Computed values

With G₀W₀@r²SCAN, we obtain for Ni3MnO6 (R3) (start: r²SCAN) a band gap by G0W0 from r2SCAN of 1.54 eV, a least direct gap within one spin by G0W0 from r2SCAN of 1.57 eV, a splitting of the conduction edge between the spins by G0W0 from r2SCAN of 0.16 eV and a splitting of the valence edge between the spins by G0W0 from r2SCAN of 0.00 eV. Calculations on V3(BO3)2 (Pnnm) (start: r²SCAN) with G₀W₀@r²SCAN yield a band gap by G0W0 from r2SCAN of 3.40 eV, a least direct gap within one spin by G0W0 from r2SCAN of 3.47 eV, a splitting of the conduction edge between the spins by G0W0 from r2SCAN of 0.00 eV and a splitting of the valence edge between the spins by G0W0 from r2SCAN of 0.00 eV. Calculations on Sr2BiFeO6 (No. 14) (start: r²SCAN) with G₀W₀@r²SCAN yield a band gap by G0W0 from r2SCAN of 1.28 eV, a least direct gap within one spin by G0W0 from r2SCAN of 1.29 eV, a splitting of the conduction edge between the spins by G0W0 from r2SCAN of 0.00 eV and a splitting of the valence edge between the spins by G0W0 from r2SCAN of 0.00 eV. With G₀W₀@r²SCAN, we obtain for Ni3O4 (No. 65) (start: r²SCAN) a band gap by G0W0 from r2SCAN of 1.28 eV, a least direct gap within one spin by G0W0 from r2SCAN of 1.28 eV, a splitting of the conduction edge between the spins by G0W0 from r2SCAN of 0.00 eV and a splitting of the valence edge between the spins by G0W0 from r2SCAN of 0.00 eV. As measured, FeS (phase not stated) has a band gap of 0.1 eV. With G₀W₀@r²SCAN, we obtain for FeS (No. 36) (start: r²SCAN) a band gap by G0W0 from r2SCAN of 0.92 eV, a least direct gap within one spin by G0W0 from r2SCAN of 0.98 eV, a splitting of the conduction edge between the spins by G0W0 from r2SCAN of 0.00 eV and a splitting of the valence edge between the spins by G0W0 from r2SCAN of 0.00 eV.